{"formula": "Bi2Zr8S", "sg": "C2/m", "xc": "r²SCAN", "B0 [GPa]": 105}